Simulation summary

- α-cristobalite SiO2(101) with 4.9 single silanols per nm², O atom (in C3H7Cl2HfO; bonded to C and Hf) of the adsorbed product of the step O-HfCl3* + iPrOH → O-HfCl2(OiPr)* + HCl (earlier: HfCl4 binds at O-H and loses Cl as HCl), coverage 0.61 per nm²: HSE06 ΔSCF on r²SCAN+rVV10 geometries (remark: not checked against measurements; the product may have lower forms) core-level O 1s binding-energy shift (relative to O bonded to H and C in gaseous iPrOH) -1.54 eV
- Mo3Al (space group Pm-3n), free-standing 0.48 nm diameter [100] nanowire, 6 atoms per repeat, as Al2Mo4: PBEsol on rescaled r²SCAN geometries (remark: this method missed its lab check on elements' work functions) work function 3.94 eV
- wurtzite-type GaN doped with beryllium on 4.17% of the cation sites and oxygen on 4.17% of the anion sites, zero pressure, one Ga46Be2N46O2 SQS, single-domain state: DFT (r2SCAN) (remark: not checked against measurements) elastic constant C11 341 GPa, elastic constant C12 121 GPa, elastic constant C13 90 GPa, elastic constant C33 394 GPa, elastic constant C44 95 GPa
- HF-promoted aqueous hydrolysis of SiH3-Cl at the Si-Cl bond, plus 3 explicit H2O, etchant conc. 1 M, proceeding associatively: ωB97M-V/C-PCM//B3LYP-D4 (remark: this method missed its lab check; no saddle was found, so a constrained structure stands in for it) Gibbs energy of the first transition state relative to the separated reactants (Si-O forms, 25 °C) 31.0 kJ/mol
- short-circuited Cu(111)/Pca2_1-HfO2(001)/Cu(111) heterostructure, single-domain film of 8 cation layers, sharp interfaces, fcc Cu electrodes strained to the film lattice, P relative to cubic fluorite: r²SCAN+rVV10 (remark: not checked against measurements; the electrode is strained by up to 5.3%) out-of-plane electric field in the film (negative if it opposes the polarization) 1.4 MV/cm
- CHC(O)CH2O* dissociation to CH2C(CH)O* + O* at the (111) surface of copper: harmonic transition-state theory on optB88-vdW//rev-vdW-DF2 (remark: the same calculation in rev-vdW-DF2 missed its lab check on barriers) log10 of the forward rate constant in s⁻¹ (200 °C) 2.7, log10 of the forward rate constant in s⁻¹ (300 °C) 4.6, log10 of the forward rate constant in s⁻¹ (400 °C) 5.9, log10 of the backward rate constant in s⁻¹ (300 °C, per site at unit coverages) 8.6
- Pd2Al3 (space group P-3m1), point defect Al_i: RPBE (remark: the same calculation in r2SCAN missed its lab check on diffusion in compounds) migration barrier (in the basal plane) 0.76 eV, activation energy of diffusion, formation plus migration (in the basal plane, stoichiometric crystal at 300 °C) 1.30 eV, migration barrier (along c) 0.41 eV, activation energy of diffusion, formation plus migration (along c, stoichiometric crystal at 300 °C) 0.95 eV
- S_Se in a puckered SnSe single layer without substrate: rev-vdW-DF2 most stable charge with Fermi level in mid gap 0.00 e
- model 2 of the a-SiO2/a-InGaZnO4 interface with a nearby oxygen vacancy, in the amorphous InGaZnO4, 2.3 Å away from interface 1: TASK (remark: one site in one model; shallow levels aren't counted; the defect moves or rebonds away from this site; a lower structure may be missing) stable charge across the gap of amorphous InGaZnO4 2 e
- gaseous AlCl2(OCH2CF3), name: dichloro(2,2,2-trifluoroethoxo)aluminium: ωB97M-V//ωB97X-D3(BJ) (remark: not checked against measurements) vertical ionization energy 11.22 eV, adiabatic ionization energy 10.52 eV, adiabatic electron affinity 1.05 eV, anion vertical detachment energy 2.74 eV
- N at the Σ5 (210)[001] symmetric tilt grain boundary of Ir (fcc), interstitial, 3.03 solute atoms/nm²: r²SCAN + Landauer transport (remark: this method missed its lab check on pure metals' clean boundaries; the solute changed the boundary's structure) specific resistance added to the clean boundary's 0.179 fΩ m², specific resistance 0.636 fΩ m², mean electron reflection probability 56.6 %, Landauer conductance per area 0.8893 ×10¹⁵ S/m²
- amorphous In-Ga-Zn oxide (In:Ga:Zn = 1:2:1), Zn atom (bonded to 4 O at 1.98 to 2.03 Å), defect-free, quenched sample 3: DFT (r2SCAN) (remark: such values missed their lab check; a learned potential made the glass) quadrupole coupling C_Q of ⁶⁷Zn 26.0 MHz, field-gradient asymmetry η 0.35